Relaxed structures from a DFT study of the Ga vacancy at the Ga core of the 90° Shockley partial in GaSb (F-43m)

They can include metastable forms and reference structures, such as a clean host or a free molecule. Learned potentials proposed many of the starting structures, and made any amorphous part.

The defect in the dipole's cell (Ga287Sb288, net moment 1 μB), relaxed in r2SCAN:
575
Lattice="21.2393 -21.3152 0.0118 23.7565 21.3152 -0.032 0 0 17.3492" pbc="T T T"
Sb 22.142 -18.208 0.025
Ga 24.619 -17.31 0.032
Sb 24.498 -14.654 0.019
Sb 16.978 -14.642 0.015
Ga 19.488 -13.753 0.019
Ga 26.965 -13.723 0.018
Sb 11.882 -11.098 0.025
Sb 19.446 -11.091 0.009
Sb 26.925 -11.08 0.004
Ga 21.956 -10.209 0.007
Sb 29.429 -7.564 -0.006
Sb 21.984 -7.549 -0.001
Ga 24.491 -6.657 -0.002
Ga 31.921 -6.702 0.014
Ga 9.364 -6.554 0.022
Sb 31.968 -4.051 0.012
Sb 24.604 -3.996 -0.008
Sb 9.328 -3.866 0.027
Ga 4.178 -3.099 0.029
Ga 1.275 0.452 0.049
Sb 8.29 3.131 0.021
Sb 38.355 3.059 0.008
Ga 10.735 4.029 0.002
Ga 25.356 4.013 -0.013
Ga 40.853 4.013 -0.003
Sb 18 6.616 -0.007
Sb 33.093 6.603 0.024
Sb 25.491 6.672 -0.007
Ga 20.494 7.521 -0.011
Ga 35.627 7.521 -0.003
Ga 28.018 7.56 0
Sb 13.129 10.176 -0.012
Sb 20.553 10.178 -0.002
Sb 28.076 10.229 -0.001
Ga 15.611 11.04 0.024
Ga 23.044 11.092 -0.009
Ga 30.598 11.129 0.014
Sb 23.028 13.753 -0.009
Sb 30.604 13.81 0
Ga 18.06 14.569 -0.016
Ga 25.523 14.654 -0.009
Sb 25.433 17.314 -0.013
Ga 20.414 18.179 -0.013
Sb 3.833 -0.443 0.128
Ga 33.067 3.908 0.068
Sb 15.589 13.678 0.066
Ga 34.47 -3.263 0.187
Ga 9.015 0.531 0.17
Sb 34.991 -0.683 0.696
Sb 37.631 -0.66 1.921
Ga 13.168 -6.549 2.117
Sb 13.204 -3.86 2.057
Ga 15.795 -3.05 2.119
Sb 31.098 -0.499 2.115
Sb 16.069 -0.398 2.076
Sb 23.696 -0.448 2.132
Ga 18.655 0.439 2.097
Ga 26.253 0.46 2.082
Ga 42.536 0.469 2.145
Sb 19.071 3.079 2.141
Sb 26.615 3.105 2.141
Ga 21.585 3.985 2.141
Ga 9.428 7.588 2.119
Sb 18.4 -18.197 2.184
Ga 20.891 -17.297 2.191
Sb 20.759 -14.645 2.182
Sb 28.2 -14.621 2.171
Ga 15.659 -13.799 2.184
Ga 23.253 -13.759 2.183
Sb 15.652 -11.11 2.174
Sb 23.205 -11.104 2.171
Sb 30.631 -11.099 2.151
Ga 33.129 -10.287 2.161
Ga 10.621 -10.164 2.196
Ga 18.177 -10.212 2.179
Ga 25.694 -10.205 2.174
Sb 33.118 -7.661 2.163
Sb 25.716 -7.553 2.164
Sb 10.638 -7.466 2.19
Sb 18.21 -7.539 2.176
Ga 20.738 -6.662 2.168
Ga 28.21 -6.674 2.159
Sb 20.852 -3.998 2.166
Sb 28.301 -4.018 2.156
Sb 5.501 -3.946 2.199
Ga 38.012 -3.275 2.168
Ga 30.796 -3.157 2.183
Ga 23.379 -3.099 2.154
Ga 8.017 -2.986 2.226
Ga 5.2 0.469 2.248
Sb 11.781 2.919 2.187
Sb 4.619 3.099 2.188
Ga 36.936 3.855 2.169
Ga 14.138 4.032 2.171
Ga 29.191 3.967 2.155
Ga 7.052 4.056 2.17
Sb 21.733 6.643 2.154
Sb 29.286 6.642 2.159
Sb 36.885 6.565 2.159
Sb 14.306 6.671 2.17
Ga 16.799 7.509 2.168
Ga 31.833 7.504 2.204
Ga 24.238 7.556 2.157
Sb 16.837 10.154 2.184
Sb 24.3 10.218 2.161
Sb 31.867 10.201 2.18
Ga 19.313 11.063 2.166
Ga 26.809 11.121 2.162
Sb 19.291 13.716 2.166
Sb 26.806 13.787 2.161
Ga 21.766 14.626 2.159
Ga 29.32 14.701 2.168
Sb 21.665 17.281 2.151
Ga 24.137 18.19 2.151
Sb 23.804 20.85 2.166
Ga 35.593 -6.818 2.274
Sb 34.284 3.008 2.29
Sb 35.566 -4.186 2.375
Sb 7.844 -0.313 2.429
Ga 33.546 0.442 2.607
Sb 12.467 -0.213 3.794
Ga 12.011 -2.861 4.239
Sb 41.247 -0.468 4.25
Ga 29.861 0.447 4.233
Ga 38.668 0.448 4.204
Ga 10.67 4.145 4.239
Sb 16.975 -14.657 4.346
Ga 19.487 -13.767 4.347
Sb 19.451 -11.106 4.339
Sb 26.909 -11.12 4.34
Ga 29.391 -10.252 4.325
Ga 14.395 -10.166 4.335
Ga 21.959 -10.219 4.338
Sb 21.99 -7.56 4.329
Sb 29.384 -7.62 4.328
Sb 14.412 -7.472 4.309
Ga 31.884 -6.85 4.331
Ga 24.491 -6.66 4.329
Ga 16.952 -6.602 4.335
Sb 31.884 -4.233 4.327
Sb 24.603 -4.003 4.317
Sb 17.025 -3.925 4.329
Ga 19.593 -3.087 4.322
Ga 27.107 -3.109 4.318
Sb 27.369 -0.454 4.288
Sb 3.826 -0.446 4.346
Sb 19.845 -0.432 4.32
Ga 1.299 0.456 4.326
Ga 14.977 0.464 4.331
Ga 22.432 0.45 4.3
Sb 15.414 3.104 4.288
Sb 22.82 3.096 4.306
Sb 38.324 3.091 4.322
Ga 17.899 3.982 4.323
Ga 25.357 3.999 4.306
Ga 40.85 3.999 4.311
Sb 18.02 6.633 4.335
Sb 25.494 6.664 4.318
Sb 10.64 6.761 4.295
Ga 20.509 7.528 4.325
Ga 35.628 7.504 4.338
Ga 13.12 7.589 4.332
Ga 28.022 7.557 4.321
Sb 13.121 10.215 4.337
Sb 20.558 10.18 4.328
Sb 28.081 10.231 4.326
Ga 23.044 11.092 4.33
Ga 30.606 11.141 4.338
Sb 23.022 13.75 4.328
Sb 30.622 13.83 4.333
Ga 18.06 14.591 4.344
Ga 25.514 14.646 4.325
Sb 25.411 17.302 4.321
Ga 20.423 18.195 4.315
Sb 22.142 -18.209 4.357
Ga 24.617 -17.31 4.366
Sb 24.49 -14.66 4.352
Ga 26.966 -13.765 4.35
Sb 11.882 -11.11 4.357
Ga 9.389 -6.503 4.366
Sb 39.228 -4.076 4.361
Sb 9.401 -3.793 4.375
Ga 4.144 -3.109 4.353
Sb 30.423 3.062 4.351
Sb 8.212 3.235 4.378
Sb 33.087 6.592 4.405
Ga 15.62 11.024 4.361
Sb 15.609 13.653 4.403
Ga 34.294 -3.289 4.54
Ga 33.05 3.895 4.464
Ga 8.838 0.674 4.773
Sb 33.8 -0.695 5.065
Ga 11.107 0.643 5.83
Sb 31.144 -0.668 6.254
Sb 37.68 -0.506 6.438
Ga 42.521 0.452 6.422
Sb 11.786 3.169 6.411
Sb 18.37 -18.211 6.518
Ga 20.868 -17.315 6.524
Sb 20.747 -14.659 6.52
Sb 28.181 -14.61 6.543
Ga 15.709 -13.752 6.515
Ga 23.242 -13.773 6.522
Sb 15.679 -11.081 6.495
Sb 23.194 -11.116 6.512
Sb 30.627 -11.091 6.5
Ga 33.119 -10.256 6.519
Ga 10.622 -10.173 6.525
Ga 18.199 -10.199 6.502
Ga 25.682 -10.221 6.506
Sb 25.698 -7.571 6.501
Sb 33.114 -7.627 6.527
Sb 10.634 -7.477 6.527
Sb 18.229 -7.535 6.484
Ga 20.752 -6.657 6.491
Ga 28.191 -6.708 6.498
Ga 13.161 -6.538 6.484
Sb 28.252 -4.065 6.495
Sb 5.432 -4.008 6.521
Sb 20.866 -3.997 6.472
Sb 13.197 -3.836 6.459
Ga 30.742 -3.27 6.474
Ga 37.973 -3.172 6.51
Ga 7.923 -3.056 6.525
Ga 23.391 -3.099 6.482
Ga 15.788 -3.005 6.526
Sb 23.69 -0.447 6.459
Ga 18.611 0.446 6.528
Ga 26.213 0.475 6.463
Sb 4.59 3.111 6.536
Sb 19.101 3.082 6.489
Sb 26.589 3.117 6.486
Ga 14.272 4.01 6.469
Ga 21.611 3.982 6.482
Ga 29.147 4.001 6.486
Ga 37.043 3.983 6.53
Sb 21.742 6.643 6.492
Sb 14.322 6.658 6.484
Sb 29.267 6.665 6.5
Sb 36.952 6.652 6.505
Ga 16.807 7.524 6.506
Ga 24.246 7.543 6.49
Ga 31.808 7.54 6.54
Ga 9.414 7.591 6.476
Sb 16.843 10.166 6.529
Sb 24.296 10.203 6.495
Sb 31.856 10.222 6.516
Ga 19.326 11.057 6.499
Ga 26.802 11.093 6.496
Sb 19.308 13.704 6.498
Sb 26.778 13.755 6.495
Ga 21.773 14.643 6.495
Ga 29.283 14.649 6.496
Sb 21.673 17.302 6.49
Ga 24.148 18.206 6.49
Sb 23.838 20.869 6.467
Ga 35.602 -6.805 6.577
Sb 35.575 -4.173 6.646
Sb 7.339 -0.443 6.65
Ga 4.866 0.451 6.586
Sb 34.519 3.059 6.635
Ga 7.03 4.07 6.552
Sb 15.999 -0.342 6.651
Ga 35.246 0.488 6.943
Sb 11.04 -0.429 8.28
Ga 30.112 0.45 8.533
Sb 14.444 -7.516 8.626
Sb 17.099 -3.989 8.632
Ga 19.647 -3.11 8.648
Ga 11.72 -3.019 8.558
Sb 19.983 -0.462 8.614
Sb 27.518 -0.454 8.571
Sb 41.419 -0.465 8.639
Ga 38.926 0.432 8.559
Ga 22.497 0.454 8.623
Sb 30.454 3.091 8.629
Ga 10.679 4.101 8.599
Sb 10.64 6.726 8.635
Ga 13.127 7.561 8.649
Sb 22.12 -18.212 8.702
Ga 24.592 -17.31 8.707
Sb 24.487 -14.654 8.697
Sb 16.981 -14.647 8.689
Ga 19.492 -13.758 8.691
Ga 26.951 -13.718 8.696
Sb 11.881 -11.103 8.697
Sb 19.45 -11.095 8.677
Sb 26.919 -11.075 8.683
Ga 14.406 -10.197 8.663
Ga 21.958 -10.21 8.679
Ga 29.407 -10.196 8.665
Sb 29.426 -7.554 8.671
Sb 21.986 -7.549 8.667
Ga 16.983 -6.65 8.655
Ga 24.492 -6.654 8.669
Ga 31.921 -6.699 8.687
Ga 9.306 -6.627 8.697
Sb 39.222 -4.1 8.656
Sb 9.22 -3.964 8.702
Sb 24.604 -3.992 8.657
Sb 31.969 -4.048 8.686
Ga 4.157 -3.107 8.706
Ga 27.114 -3.097 8.659
Ga 1.246 0.446 8.728
Sb 8.265 3.109 8.685
Sb 22.835 3.1 8.655
Sb 38.357 3.057 8.684
Sb 15.506 3.24 8.663
Ga 33.063 3.906 8.741
Ga 25.36 4.008 8.659
Ga 40.858 4.009 8.672
Ga 17.982 4.056 8.659
Sb 33.09 6.601 8.697
Sb 18.061 6.688 8.672
Sb 25.488 6.665 8.665
Ga 28.012 7.545 8.673
Ga 35.625 7.517 8.67
Ga 20.544 7.565 8.664
Sb 13.126 10.187 8.659
Sb 20.574 10.211 8.673
Sb 28.059 10.209 8.673
Ga 15.611 11.048 8.697
Ga 23.06 11.108 8.665
Ga 30.578 11.093 8.689
Sb 15.591 13.685 8.74
Sb 23.029 13.764 8.666
Sb 30.557 13.763 8.675
Ga 18.064 14.575 8.659
Ga 25.521 14.655 8.667
Sb 25.419 17.312 8.665
Ga 20.421 18.183 8.663
Sb 3.786 -0.452 8.804
Ga 8.575 0.429 8.8
Ga 34.472 -3.261 8.861
Ga 14.918 0.68 8.941
Sb 34.994 -0.682 9.371
Ga 12.66 0.672 10.008
Sb 37.636 -0.658 10.596
Sb 13.239 -3.879 10.671
Sb 11.874 3.154 10.725
Sb 28.189 -14.627 10.846
Sb 15.653 -11.114 10.841
Sb 23.204 -11.103 10.849
Sb 30.624 -11.088 10.828
Ga 33.124 -10.28 10.832
Ga 18.18 -10.221 10.846
Sb 33.116 -7.655 10.837
Sb 18.218 -7.549 10.837
Sb 25.713 -7.547 10.841
Ga 20.743 -6.665 10.837
Ga 28.208 -6.672 10.84
Ga 13.181 -6.565 10.764
Sb 20.867 -4.002 10.827
Sb 28.297 -4.014 10.832
Ga 38.013 -3.273 10.844
Ga 15.861 -3.057 10.783
Ga 23.39 -3.096 10.824
Sb 31.088 -0.497 10.787
Sb 16.414 -0.439 10.813
Sb 23.71 -0.445 10.794
Ga 18.898 0.444 10.821
Ga 26.26 0.461 10.751
Ga 42.548 0.468 10.837
Sb 19.135 3.1 10.827
Sb 26.615 3.107 10.819
Ga 36.935 3.854 10.844
Ga 7.03 4.046 10.82
Ga 21.63 3.999 10.829
Ga 29.19 3.966 10.831
Ga 14.282 4.149 10.8
Sb 29.285 6.641 10.835
Sb 36.884 6.564 10.833
Sb 21.756 6.655 10.833
Sb 14.349 6.758 10.839
Ga 9.408 7.603 10.79
Ga 16.842 7.562 10.841
Ga 24.253 7.561 10.836
Sb 24.303 10.221 10.838
Ga 19.333 11.088 10.843
Ga 26.808 11.116 10.84
Sb 19.3 13.735 10.844
Sb 26.794 13.778 10.839
Ga 21.775 14.638 10.838
Ga 29.303 14.681 10.848
Sb 21.671 17.291 10.832
Ga 24.142 18.196 10.837
Sb 18.398 -18.198 10.867
Ga 20.889 -17.299 10.876
Sb 20.758 -14.646 10.862
Ga 15.66 -13.803 10.856
Ga 23.251 -13.759 10.864
Ga 10.623 -10.169 10.87
Ga 25.691 -10.2 10.852
Sb 10.64 -7.473 10.856
Ga 35.593 -6.815 10.949
Sb 5.47 -3.97 10.881
Ga 30.793 -3.156 10.857
Ga 7.978 -3.027 10.917
Sb 4.596 3.094 10.862
Ga 31.833 7.502 10.88
Sb 16.857 10.194 10.86
Sb 31.866 10.197 10.855
Sb 23.822 20.857 10.873
Ga 5.102 0.454 10.957
Sb 34.281 3.008 10.964
Sb 35.567 -4.184 11.051
Sb 7.687 -0.368 11.14
Ga 33.54 0.442 11.278
Sb 12.712 -0.395 12.492
Ga 12.103 -2.982 12.893
Sb 41.245 -0.467 12.932
Ga 29.856 0.447 12.911
Ga 38.666 0.449 12.881
Sb 15.423 3.096 12.939
Ga 10.649 4.121 12.906
Sb 10.65 6.745 12.939
Sb 22.148 -18.209 13.045
Sb 16.972 -14.654 13.023
Sb 24.492 -14.663 13.034
Ga 19.485 -13.765 13.025
Ga 26.967 -13.766 13.028
Sb 11.883 -11.111 13.032
Sb 19.448 -11.104 13.016
Sb 26.91 -11.121 13.017
Ga 29.394 -10.259 13.012
Ga 14.399 -10.172 13.002
Ga 21.956 -10.217 13.015
Sb 21.987 -7.558 13.005
Sb 29.383 -7.624 13.009
Sb 14.421 -7.482 12.969
Ga 31.883 -6.85 13.008
Ga 24.488 -6.656 13.007
Ga 16.967 -6.633 13.001
Ga 9.402 -6.499 13.034
Sb 31.881 -4.233 13.002
Sb 39.228 -4.073 13.039
Sb 17.068 -3.966 12.987
Sb 24.601 -3.999 12.996
Sb 9.438 -3.79 13.038
Ga 4.152 -3.108 13.048
Ga 19.63 -3.101 12.994
Ga 27.105 -3.105 12.997
Sb 19.986 -0.454 13.04
Sb 27.362 -0.45 12.968
Ga 15.186 0.419 12.958
Ga 22.528 0.451 13.005
Sb 22.84 3.103 13
Sb 30.421 3.063 13.028
Sb 38.322 3.092 12.999
Sb 8.209 3.199 13.016
Ga 17.904 3.982 12.987
Ga 25.371 4.006 12.993
Ga 40.848 4.001 12.991
Sb 18.029 6.636 13.006
Sb 25.502 6.67 12.999
Ga 20.517 7.531 12.999
Ga 35.627 7.503 13.013
Ga 13.121 7.609 13
Ga 28.028 7.562 13
Sb 13.117 10.229 13.011
Sb 20.562 10.184 13.005
Sb 28.087 10.236 13.003
Ga 15.62 11.031 13.037
Ga 23.049 11.096 13.008
Ga 30.612 11.146 13.014
Sb 23.026 13.753 13.007
Sb 30.632 13.835 13.007
Ga 18.061 14.594 13.022
Ga 25.519 14.649 13.008
Sb 25.417 17.306 13.005
Ga 20.422 18.197 12.995
Ga 24.625 -17.314 13.053
Sb 3.855 -0.444 13.109
Ga 1.32 0.457 13.051
Ga 33.048 3.895 13.14
Sb 33.087 6.592 13.082
Sb 15.609 13.658 13.08
Ga 34.291 -3.289 13.215
Ga 8.885 0.644 13.384
Sb 33.795 -0.695 13.738
Ga 11.19 0.632 14.356
Sb 31.141 -0.669 14.93
Sb 13.246 -3.879 15.142
Sb 37.671 -0.508 15.11
Ga 42.514 0.455 15.106
Sb 11.781 3.166 15.061
Ga 14.251 4.026 15.096
Sb 14.319 6.669 15.145
Sb 18.372 -18.207 15.197
Ga 20.872 -17.311 15.206
Sb 20.746 -14.655 15.199
Sb 28.201 -14.614 15.212
Ga 23.243 -13.771 15.2
Ga 15.705 -13.745 15.192
Sb 15.674 -11.074 15.174
Sb 23.192 -11.114 15.188
Sb 30.641 -11.122 15.179
Ga 33.121 -10.258 15.2
Ga 10.626 -10.167 15.201
Ga 18.197 -10.2 15.182
Ga 25.682 -10.221 15.182
Sb 25.697 -7.571 15.177
Sb 33.112 -7.63 15.205
Sb 10.649 -7.468 15.199
Sb 18.227 -7.538 15.169
Ga 20.751 -6.661 15.172
Ga 28.19 -6.709 15.175
Ga 13.185 -6.564 15.157
Sb 28.249 -4.065 15.172
Sb 5.482 -3.978 15.201
Sb 20.869 -4.003 15.163
Ga 30.74 -3.271 15.15
Ga 37.968 -3.173 15.185
Ga 15.832 -3.066 15.171
Ga 23.394 -3.101 15.167
Ga 7.99 -3.028 15.207
Sb 23.718 -0.452 15.179
Ga 18.695 0.44 15.2
Ga 26.232 0.478 15.162
Sb 4.631 3.108 15.215
Sb 19.079 3.082 15.169
Sb 26.598 3.121 15.171
Ga 21.597 3.984 15.167
Ga 29.153 4.005 15.167
Ga 37.041 3.985 15.205
Ga 7.072 4.069 15.211
Sb 21.738 6.643 15.171
Sb 29.273 6.67 15.178
Sb 36.951 6.653 15.18
Ga 9.447 7.547 15.154
Ga 16.806 7.522 15.173
Ga 24.246 7.548 15.169
Ga 31.812 7.546 15.217
Sb 16.843 10.163 15.203
Sb 24.301 10.209 15.173
Sb 31.862 10.229 15.192
Ga 19.325 11.054 15.174
Ga 26.81 11.106 15.174
Sb 19.307 13.701 15.174
Sb 26.799 13.77 15.173
Ga 21.771 14.641 15.173
Ga 29.31 14.674 15.175
Sb 21.673 17.3 15.168
Ga 24.147 18.205 15.171
Sb 23.829 20.867 15.161
Ga 35.6 -6.807 15.254
Sb 35.571 -4.175 15.322
Sb 16.107 -0.414 15.259
Ga 5.026 0.459 15.319
Sb 34.517 3.06 15.31
Sb 7.569 -0.398 15.429
Ga 35.24 0.487 15.617
Sb 11.759 -0.217 16.889
Ga 11.866 -2.893 17.247
Ga 38.912 0.432 17.23
Ga 30.122 0.45 17.214
Ga 14.405 -10.189 17.348
Ga 29.416 -10.21 17.336
Sb 14.439 -7.509 17.323
Ga 16.979 -6.648 17.342
Sb 39.217 -4.105 17.33
Sb 17.084 -3.987 17.333
Ga 19.633 -3.115 17.334
Ga 27.114 -3.098 17.337
Sb 19.951 -0.466 17.334
Sb 27.532 -0.456 17.261
Sb 41.399 -0.47 17.309
Ga 14.617 0.54 17.309
Ga 22.476 0.453 17.325
Sb 15.312 3.138 17.329
Sb 22.825 3.099 17.333
Sb 30.461 3.092 17.307
Ga 17.847 3.957 17.329
Sb 10.673 6.675 17.328
Ga 13.137 7.547 17.33
